a free-standing (100) slab of polar orthorhombic (Pca21) Hf<sub>0.5</sub>Zr<sub>0.5</sub>O<sub>2</sub> with 6 cation layers (polar axis c, Hf and Zr in alternate planes, 1×2 cell, bare, doped with 1 Y for Hf and 1 interstitial H per 51 Å² cell, dopants in the second cation layer at the face with the lower vacuum level before doping) was studied in r2SCAN+rVV10 (remark: this method missed its lab check; includes a move of the H to the surface; the doped film is only metastable with the dopants in the middle), where its Y segregation energy relative to the slab centre (negative if favourable) equals -1.134 eV per Y.

an isolated slab with 6 metal-atom layers built from bulk P21/c ZrO<sub>2</sub> in the (-111) orientation (bare, 1 Y_Zr and 1 H_i per 44 Å² cell, dopant sites in the first subsurface cation layer) was studied in r2SCAN+rVV10 (remark: this method missed its lab check), where its Y segregation energy relative to the slab centre (negative if favourable) equals 0.018 eV per Y.